Simulation summary

Th3P4-type La3Te4 by DFT-r2SCAN → lattice constant a 9.716 Å, density 6.715 g/cm³, mean distance to the nearest neighbour 3.276 Å, shortest distance from Te to its first shell of neighbours 3.276 Å, longest distance from Te to its first shell of neighbours 3.700 Å; vs experiment: a = 9.621 Å (Th3P4 type)
Mg2HfZrN4 (P2/m) by DFT-r2SCAN → volume 11.3 Å³/atom